First-principles data

Formula; Case; Functional; Remark; Result
Al(Me-amd)(CH3)2 adsorbed on Al/Ru-terminated RuAl(110); Me-amd: N,N'-dimethylacetamidinate; rev-vdW-DF2; some starts fell apart, so it may be short-lived; "ΔZPE of adsorption 0.04 eV; q_Bader(ads) -0.11 e; work function change upon adsorption at one adsorbate per 1.01 nm² -1.35 eV; highest harmonic vibrational frequency of the adsorbate 3065 cm⁻¹"
Al(N(CH3)2)2Cp adsorbed on Al-terminated NiAl(100); -; rev-vdW-DF2; an adsorbate's ring lies on the surface, and has nearly left its metal; "ΔZPE of adsorption 0.02 eV; q_Bader(ads) -2.97 e; work function change upon adsorption at one adsorbate per 1.49 nm² -0.65 eV; highest harmonic vibrational frequency of the adsorbate 3043 cm⁻¹"
N2* on Ir(100); -; rev-vdW-DF2; -; "ΔZPE of adsorption 0.06 eV; q_Bader(ads) -0.17 e; work function change upon adsorption at one adsorbate per 1.19 nm² -0.04 eV; highest harmonic vibrational frequency of the adsorbate 2150 cm⁻¹"